Compound  Symmetry  Functional  Result
YLaSi  P4/nmm, No. 129  DFT-r2SCAN  bulk resistivity times mean free path along the axis where the product is largest 33.6 ×10⁻¹⁶ Ω m²; degree of spin polarization of the current 41 %
NiBaS<sub>2</sub>  P4/nmm, No. 129  DFT-r2SCAN  bulk resistivity times mean free path along the axis where the product is largest 123 ×10⁻¹⁶ Ω m²
Hf<sub>2</sub>NiN<sub>2</sub>  I4/mmm, No. 139  DFT-r2SCAN  bulk resistivity times mean free path along the axis where the product is largest 16.5 ×10⁻¹⁶ Ω m²
CeCm<sub>5</sub>N<sub>6</sub>  C2/m, No. 12  DFT-r2SCAN  bulk resistivity times mean free path along the axis where the product is largest 268 ×10⁻¹⁶ Ω m²